{"compound": "an N vacancy with added 2 F near the interface of SiO2 on GaN(1-100)", "system": "0.5 Å into the GaN from interface 1", "method": "r²SCAN", "remark": "one site in one model; its depth differs with its charge; not checked against measurements", "binding energy against dissociation into 2 free F atoms (positive = bound), with charge -1 conserved [eV]": 10.26}
{"compound": "gaseous Co(acac)(C4H6)", "system": "name: (acetylacetonato)(butadiene)cobalt", "method": "G0W0@ωB97X-D3(BJ)//ωB97X-D3(BJ)", "remark": "not checked against measurements; spin-contaminated", "ionisation energy of occupied level 25, counted from the highest, degenerate levels grouped [eV]": 14.4, "ionisation energy of occupied level 26, counted from the highest, degenerate levels grouped [eV]": 14.4, "ionisation energy of occupied level 27, counted from the highest, degenerate levels grouped [eV]": 14.9, "ionisation energy of occupied level 28, counted from the highest, degenerate levels grouped [eV]": 15.1, "ionisation energy of occupied level 29, counted from the highest, degenerate levels grouped [eV]": 15.2, "ionisation energy of occupied level 30, counted from the highest, degenerate levels grouped [eV]": 15.9}
{"compound": "missing Ge atom close to the GeO2/Ge(001) heterointerface", "system": "Ge region, 7.9 Å from interface no. 1, 4 Ge in the site's first coordination shell, ε_F at the Ge valence band top, atoms exchanged with elemental Ge", "method": "HISS", "remark": "one site in one model; not checked against measurements", "defect formation energy in charge state 0 [eV]": 3.77}
{"compound": "substitutional Nb at the Si site 2.1 Å below the Sc-terminated ScSi(010) surface", "system": "axis convention c < a < b, Nb does not stay on the substitutional site", "method": "BEEF-vdW on rescaled rev-vdW-DF2 geometries", "remark": "the same calculation in rev-vdW-DF2 missed its lab check on pure metals; a host atom moved far off its site", "Nb-for-Si substitution energy vs. solid niobium and silicon [eV]": 2.94, "segregation energy ΔE_seg referenced to a like site 5.4 Å beneath the surface (negative values favour this site) [eV]": -0.66}
{"compound": "a shorted capacitor of polar (Pca21) Hf0.5Zr0.5O2 (001) between W(110) electrodes", "system": "8 cation planes thick, ordered alloy, bcc W strained to fit the film, abrupt single-domain model, polarization counted from cubic fluorite, with Mg in place of all the outermost cations and 1 O removed for each outermost cation at its top interface, polarized toward the top interface", "method": "PBEsol on r²SCAN+rVV10 geometries", "remark": "not checked against measurements; the film became distorted at an interface", "out-of-plane E-field in the film (negative if depolarizing) [MV/cm]": 4.1}
{"compound": "3C-silicon carbide", "space_group": "F-43m, no. 216", "system": "substitutional gold on the silicon site, 3C polytype, charge +1, spin 1, about C1 symmetry, nucleus: C with 4 Si at 1.88 to 1.89 Å, 5.48 Å from the atom with the most spin, mean of 2 alike", "method": "r²SCAN on HSE06 geometries", "remark": "the ground state is unsure; in a test radical the isotropic part was over 25% off the all-electron value", "¹³C isotropic hyperfine parameter a_iso [MHz]": 8.75, "dipolar ¹³C hyperfine coupling constant T (A∥ = a_iso + 2T) [MHz]": 2.25}
{"compound": "clean (110) facet of rutile-structured SnO2", "system": "ligand transfer O* + PF5 → O-PF4* + F*, which hands F to a top Sn atom (originally bonded to 5 O), 1.29 nm² surface cell", "method": "rev-vdW-DF2//r²SCAN+rVV10", "remark": "not checked against measurements; sensitive to the slab's thickness", "adsorption energy E_ads prior to reaction, with negative values for exothermic adsorption [eV]": -1.38, "reaction energy from the separated reactants to the product [eV]": -1.41}
{"compound": "Ga vacancy (V_Ga) near the heterojunction of pseudomorphic In0.5Ga0.5As with InP(001)", "system": "5.2 Å into the In0.5Ga0.5As from interface 1, at a site bonded to 4 As, Fermi level at the VBM of In0.5Ga0.5As, against α-Ga", "method": "HSE06", "remark": "one site in one model; the defect moves or rebonds away from this site; not converged with the cell's size; a hybrid's energy for a metal is a doubtful reference; not checked against measurements", "defect formation energy in charge state +1 [eV]": 2.66}
{"compound": "In vacancy close to the interface between Al2O3 and the cation-terminated (001) surface of In0.5Ga0.5As", "system": "3.3 Å into the In0.5Ga0.5As from interface 2, the lower cation-terminated (001) face of In0.5Ga0.5As against Al2O3, at a site bonded to 4 As", "method": "HISS", "remark": "one site in one model; a metastable level in HSE06; includes a wider rearrangement of the stack; the defect moves or rebonds away from this site; the same calculation in HSE06 missed its lab check", "thermodynamic charge transition level ε(0/-1) referenced to the In0.5Ga0.5As valence band maximum [eV]": 0.02}
{"compound": "AlH3(N(CH3)3) adsorbed on Al/Co-terminated CoAl(110) precovered with 17.6 Co per nm²", "system": "surface cell area 0.91 nm²", "method": "rev-vdW-DF2", "remark": "an adsorbed state may be short-lived; it may split as it lands", "d_min(Al–Co), adsorbate Al to surface Co [Å]": 2.43, "d_min(H–Co), adsorbate H to surface Co [Å]": 1.57, "intra-adsorbate Al–N bond length [Å]": 2.09, "longest intra-adsorbate C-N bond length [Å]": 1.49, "longest intra-adsorbate Al-H bond length [Å]": 1.87}
{"compound": "hafnium oxide (HfO2)", "space_group": "Pca2_1, no. 29", "system": "nitrogen–nitrogen defect pair (N_O–N_O), charge +1, at a 3-fold site of O, C1 symmetry, atom: the other of the defect's two N, with 1 N, 4 Hf and 2 O as neighbours", "method": "r²SCAN", "Einstein frequency along the stiffest axis (all other atoms fixed) [cm-1]": 821, "ν̃_E (intermediate-stiffness axis, all other atoms fixed) [cm-1]": 542, "Einstein wavenumber along the softest principal axis (all other atoms fixed) [cm-1]": 421}
{"compound": "Al2O3 on Al0.25Ga0.75N(0001)", "system": "O atom (bonded to 2 Al at 1.82 to 1.86 Å and 1 Ga at 2.06 Å; 2.8 Å from the defect's centre; 0.8 Å into the amorphous Al2O3 from the interface at the Ga face (0001) of Al0.25Ga0.75N) at an N vacancy with added F (charge 0; 0.6 Å into the Al0.25Ga0.75N from the interface at the Ga face (0001) of Al0.25Ga0.75N) in a stack", "method": "HSE06 ΔSCF", "remark": "atoms' shifts narrowly missed their lab check; one small model of the interface; the glass has partly ordered", "O 1s CLS vs. the same atom with the defect absent [eV]": -0.38}
{"compound": "Mg solute at the (11-24)[1-100] symmetrical tilt grain boundary in hcp Ru", "system": "one solute per 0.65 nm² of boundary area", "method": "PBEsol", "remark": "the same calculation in r2SCAN missed its lab check", "ΔE_seg for the most stable segregation site, bulk Ru substitutional reference (negative = attractive) [eV]": -1.09}
{"compound": "protolytic elimination of HF from Mo(CH3O)2F4 + CH3OH to form Mo(CH3O)3F3 in the gas phase", "method": "ωB97M-V//ωB97X-D3(BJ)", "remark": "this method missed its lab check on activation energies", "Δ‡H at 298 K (singlet PES, referenced to separated reactants) [kJ/mol]": 38.3}
{"compound": "vanadium aluminum carbide (V2AlC)", "space_group": "P6_3/mmc, no. 194", "system": "vacancy-mediated migration of lithium, occupying the Al lattice site, associated with a missing Al atom", "method": "r²SCAN", "remark": "this method missed its lab check", "Q at fixed vacancy concentration [eV]": 1.01}
{"compound": "reaction Ir(MeCp)(chd)* → Ir(cyclo[CH2CHCHCHCHCH])(MeCp)* + H* on Ir(111) precovered with 5.6 CO per nm²", "system": "1.61 nm² cell, chd: 1,3-cyclohexadiene", "method": "RPBE//rev-vdW-DF2", "remark": "includes a transfer of charge that depends on the cell, and is probably overstated; the reactant is unbound in this method, so this means little", "activation energy from the adsorbed reactant [eV]": 0.02}
{"compound": "Pd substituting for W in amorphous Ru46W28N26", "system": "sample mean, one value per site", "method": "PBEsol on r²SCAN geometries", "remark": "not checked against measurements; a learned potential made the glass; only 2 sites gave a value", "site-substitution energy against elemental bulk Pd and W [eV]": 1.40}
{"compound": "protolytic elimination of HCl from WO2(OH)Cl + H2O to form WO2(OH)2 in the gas phase", "method": "ωB97X-D3(BJ)", "W–Cl bond distance (reacting bond, first reactant) [Å]": 2.27, "Mayer bond order in reactant 1 of the W–Cl bond involved in the reaction": 1.06, "Hirshfeld partial charge on the W atom of the first reactant [e]": 0.85, "H–O interatomic distance for the bond undergoing reaction in the second reactant [Å]": 0.96, "Mayer bond order of the reacting H-O bond in the second reactant": 1.00}
{"compound": "a-In-Ga-O (cation ratio In:Ga = 1:1)", "system": "Ga atom (bonded to 4 O; 3.51 Å from the defect) at an O vacancy holding two H (charge +2; as one H on metal and a hydroxyl; the missing O was bonded to 3 Ga; nearest metals Ga at 1.9 Å, Ga at 2.0 Å, Ga at 2.4 Å, In at 3.3 Å and Ga at 3.3 Å)", "method": "LAK on r²SCAN geometries", "remark": "such values missed their lab check; a learned potential made the glass", "nuclear quadrupole coupling constant C_Q of ⁷¹Ga [MHz]": 13.2}
{"compound": "gallium phosphide (GaP)", "system": "tellurium–silicon defect pair (Te_P–Si_Ga), charge +1, spin 1/2, about C3v symmetry, nucleus: P with 4 Ga at 2.36 to 2.37 Å, 5.88 Å from the atom with the most spin, mean of 6 alike", "method": "DD-PBE0 on HSE06 geometries", "remark": "this charge is never the stable one", "integrated spin magnetization in the atom's Voronoi volume [electrons]": 0.005}
{"compound": "splitting of SiH3SiHSiH3* into SiH3SiH* and SiH3* on the Mo5Si3(110) surface with silicon as the outermost layer", "method": "RPBE//rev-vdW-DF2", "remark": "not checked against measurements", "energy change of the surface reaction, each species adsorbed on its own [eV]": -0.86}
{"compound": "bare Ag(111) surface", "system": "ordered monolayer of the sulfonic acid C18H38O3S (R-SO3H → RSO3* + ½ H2, R = octadecyl), grafting density 4.63 molecules/nm², 1 per simulation cell", "method": "optB88-vdW on rev-vdW-DF2 geometries", "remark": "not checked against measurements", "monolayer formation energy per molecule from the uncoated substrate and the vapor (negative values favorable) [eV]": -3.04}
{"compound": "the reaction EtCpH* → (EtCp)* + H* on Si-terminated NiSi2(111) precovered with 13.0 Si per nm²", "system": "1.15 nm² cell, EtCpH: 1-ethylcyclopentadiene", "method": "RPBE//rev-vdW-DF2", "remark": "the barrier may be too high, as the path starts above the reactants' lowest state; the surface itself rearranges", "E_TS − E(gas-phase reactant) [eV]": 1.01, "transition-state energy relative to that on the clean surface, both referenced to the gas phase [eV]": 0.29}
{"compound": "amorphous SiO2 with 2.1 OSiMe3 and 2.1 OH groups per nm²", "system": "one impact of a neutral 25 eV Ar atom, normal incidence, aimed 0.1 Å from the highest Si atom, on a line passing 1.55 Å from H 1.8 Å above the top and 1.67 Å from H 1.9 Å above the top, slab at 0 K, depth measured below the host's highest atom, negative above it", "method": "r²SCAN molecular dynamics", "remark": "the total energy wasn't well conserved; one trajectory, not a mean; a learned potential made the glass", "substrate kinetic energy E_k at 49.1 fs [eV]": 12.65, "substrate kinetic energy E_k at 72.6 fs [eV]": 11.57, "substrate kinetic energy E_k at 94.1 fs [eV]": 11.92, "substrate kinetic energy E_k at 115.6 fs [eV]": 9.77, "substrate kinetic energy E_k at 156.4 fs [eV]": 7.95, "substrate kinetic energy E_k at 400.2 fs [eV]": 5.75}